First-principles data

hafnium metal [P63/mmc, #194], Fe_i
functional: optB86b-vdW on r2SCAN geometries
remark: not checked against measurements
solution energy of Fe relative to bulk Fe: 1.42 eV

ruthenia [P42/mnm, #136], B_i, most favorable position, B 4-fold coordinated by O
functional: r2SCAN meta-GGA
remark: run without spin, though r2SCAN would give the crystal moments
minimum B-O distance: 1.49 angstrom
separation of the boron atom from the closest ideal B-neighboring oxygen lattice site: 1.80 angstrom

ordered Hf0.5Zr0.5O2 [Pc, #7], F_O–Sc_Hf center, polar orthorhombic phase, Hf and Zr in alternate (001) planes, charge 0, on the O site with 2 Hf at 2.04 to 2.13 Å and 1 Zr at 2.17 Å, atom: F with 1 Sc at 2.15 Å, 1 Hf at 2.25 Å, 1 Zr at 2.28 Å and 4 O at 2.49 to 2.76 Å, part of the defect
functional: r2SCAN meta-GGA
QTAIM atomic charge of F in the ground state: -0.81 e

Si–N bond-breaking reaction of Si(OH)3-NHSi(OH)3 (a cluster representing silicon nitride) with F⁻ and NH4⁺ in water, with 3 extra water molecules treated explicitly, 1 mol L⁻¹ preassembled etchant, via an associative pathway
functional: r2SCAN-D4/SMD//B3LYP-D4
remark: this method missed its lab check; ωB97M-V's Si-N barriers are far below those from measured etch rates
Δ‡G at 25 °C (greatest increase from the reactants or any preceding local minimum): 36.9 kJ mol⁻¹
log10 of the Eyring rate constant per bond (s⁻¹) at 25 °C and 1 M preassociated etchant: 6.3

amorphous ternary oxide containing indium and gallium in a mole ratio of 2 to 1, In atom (bonded to 6 O at 2.10 to 2.43 Å), pristine structure from quench run 5
functional: LAK on r2SCAN geometries
remark: such values missed their lab check, which had only other elements; a learned potential made the glass
QCC C_Q for In-115: 237 MHz

gas-phase protolysis Rh(MeCp)(chd) + HBr → Rh(chd)Br + MeCpH, MeCpH: 1-methylcyclopentadiene, chd: 1,3-cyclohexadiene
functional: PBE0-D3(BJ)//ωB97X-D3(BJ)
remark: the same calculation in ωB97M-V missed its lab check on activation energies; the saddle lies below the separated products; a lower saddle may exist
singlet TS enthalpy relative to isolated reactants (T = 298 K): 48.5 kJ mol⁻¹

alpha-Al2O3 [R-3c], Au on Al's site, charge +1, spin 1/2, about C1 symmetry, nucleus: Al with 6 O at 1.82 to 2.02 Å, 2.86 Å from the atom with the most spin
functional: HSE06 hybrid DFT
remark: the isotropic part lacks core polarization
isotropic component of the aluminum-27 hyperfine interaction: -6.52 MHz
²⁷Al anisotropic hyperfine constant b (A∥ = a + 2b): 0.46 MHz

amorphous ternary oxide containing indium and zinc in a mole ratio of 2 to 1, O atom (bonded to 3 In and 1 Zn at 2.10 to 2.27 Å), pristine structure from quench run 5
functional: LAK on r2SCAN geometries
remark: such values missed their lab check; a learned potential made the glass
C_Q(¹⁷O): 2.48 MHz